Simulation summary

At the ωB97M-V//ωB97X-D3(BJ) level, the gas-phase dissociative ionization e⁻ + WCp(NO) → WCp + NO⁺ + 2 e⁻ (remark: not checked against measurements; a ground state's spin is unsure; spin-contaminated; a structure keeps a stray imaginary mode) shows a reaction threshold energy from thermochemistry at 0 K of 12.99 eV.